First-principles data

When Pd3Cd (I4/mmm) (spin polarization neglected) is calculated with r²SCAN, the modulus of rigidity is 46 GPa and the Young's modulus (Y) is 125 GPa. When NbFe (Pm-3m) is calculated with r²SCAN, the modulus of rigidity is 61 GPa and the Young's modulus (Y) is 163 GPa.